Computed values

formula, theory, remark, reaction barrier measured from the adsorbed reactant [eV]
elementary step SiHCH3* + * → SiCH3* + H* on Cu(111), optB88-vdW//rev-vdW-DF2, the same calculation in rev-vdW-DF2 missed its lab check, 0.25